First-principles data

- NiO16Ti7 (P21/m): r2SCAN+U V/N 11.2 Å3/atom
- BaLa5Te8 (I-4): r2SCAN+rVV10 V/N 33.2 Å3/atom